formula, functional, remark, thermochemical threshold at 0 K [eV]
gas-phase dissociative electron attachment e⁻ + SeMe(NCO) → Se(NCO) + CH3⁻, B2GP-PLYP-D3(BJ)//ωB97X-D3(BJ), not checked against measurements, 2.58